First-principles data

barium disilicide (P4332), substitutional Ga on the Si site (Ga_Si), substituted fraction x = 1/16; r2SCAN+D3(BJ) (remark: doubtful); energy of substitution: -0.18 eV
CoSn2Y6 (P31m), substitutional Al on the Sn site (Al_Sn), substituted fraction x = 1/6; HSE06 (remark: doubtful: it includes the strain energy of another functional's geometry); energy of substitution: 0.86 eV
strontium orthostannate (P42/ncm), substitutional Pb on the Sr site (Pb_Sr), substituted fraction x = 1/8; LAK (remark: doubtful: it includes the strain energy of another functional's geometry); energy of substitution: 3.94 eV
ordered Cs0.2Rb0.8I (R-3m), substitutional Tl on the Rb site (Tl_Rb) (site 2 of 2), substituted fraction x = 1/12; LDA (remark: doubtful: it includes the strain energy of another functional's geometry); energy of substitution: 2.06 eV